Computed values

At the PBEsol on HSE06 geometries level, the Cd_In defect in bixbyite diindium trioxide (Ia-3) (charge 0, spin 1/2, on the In site with 6 O at a mean 2.19 Å, about C2 symmetry, nucleus: In with 6 O at 2.14 to 2.23 Å, 4.33 Å from the atom with the most spin, mean of 2 alike) (remark: the isotropic part lacks core polarization) shows a Fermi contact hyperfine parameter a of ¹¹⁵In of -29.1 MHz and an axial component of the ¹¹⁵In hyperfine tensor, (A∥ − a_iso)/2 of -0.47 MHz.
At the HSE level, S on P's site next to a vacancy of P in zinc-blende InP (F-43m) (charge +1, spin 1/2, about C1 symmetry, nucleus: In with 3 P at 2.56 to 2.62 Å and 1 In at 3.23 Å, 4.08 Å from the atom with the most spin) (remark: this charge is never the stable one; the isotropic part lacks core polarization) shows a Fermi contact hyperfine parameter a of ¹¹⁵In of 993 MHz and an axial component of the ¹¹⁵In hyperfine tensor, (A∥ − a_iso)/2 of 39.5 MHz.
At the HSE level, In on Hf's site next to interstitial Cu in monoclinic HfO2 (P21/c) (charge -1, spin 1/2, about C1 symmetry, nucleus: In with 7 O at 2.16 to 2.34 Å and 1 Cu at 2.58 Å, part of the defect, 2.58 Å from the atom with the most spin) (remark: this charge is never the stable one; the isotropic part lacks core polarization) shows a Fermi contact hyperfine parameter a of ¹¹⁵In of 17.9 MHz and an axial component of the ¹¹⁵In hyperfine tensor, (A∥ − a_iso)/2 of -0.53 MHz.
According to HSE, the Co_i-In_Si complex in c-elemental silicon (charge 0, spin 1, about C3v symmetry, nucleus: In with 4 Si at 2.47 to 2.59 Å and 1 Co at 2.57 Å, part of the defect, 2.57 Å from the atom with the most spin) (remark: the isotropic part lacks core polarization) has a Fermi contact hyperfine parameter a of ¹¹⁵In of -1.40 MHz and an axial component of the ¹¹⁵In hyperfine tensor, (A∥ − a_iso)/2 of -8.18 MHz.
At the r2SCAN on HSE06 geometries level, the v_In-N_O complex in indium gallium zinc oxide (P2/m) (Ga and Zn ordered in rows, charge -1, spin 1/2, on the In site with 6 O at a mean 2.19 Å and the O site with 1 Ga and 3 In at a mean 2.15 Å, about C1 symmetry, nucleus: In with 5 O at 2.03 to 2.18 Å, 3.34 Å from the atom with the most spin) (remark: this charge is never the stable one; the isotropic part lacks core polarization) shows a Fermi contact hyperfine parameter a of ¹¹⁵In of -2.45 MHz and an axial component of the ¹¹⁵In hyperfine tensor, (A∥ − a_iso)/2 of 1.19 MHz.